Calculated properties

## alpha-Zr2N2S
PBE results
ΔHf: -1.7 eV atom⁻¹

## RbBF4 (R3m, rhombohedral)
r²SCAN results
ΔHf: -3.2 eV atom⁻¹
observed: RbBF4 (Pnma): formation enthalpy -1880 kJ/mol, or -3.247 eV/atom

## rubidium lithium fluoride RbLi2F3 (Pbcn, orthorhombic)
r²SCAN results
ΔHf: -3.1 eV atom⁻¹

## scandium nickel silicide Sc3Ni7Si5 (Fmm2, orthorhombic)
r²SCAN results
ΔHf: -0.7 eV atom⁻¹